DFT results

| crystal | system | method | remark | bare-substrate work function [eV] |
|---|---|---|---|---|
| bare Cu(111) | ordered monolayer of the alkyne C6H10 (R-C≡CH → RCC* + ½ H2, R = butyl), 4.55 molecules per nm², 1 per cell | optB88-vdW on rev-vdW-DF2 geometries | not checked against measurements; noisy by about 0.05 eV | 5.07 |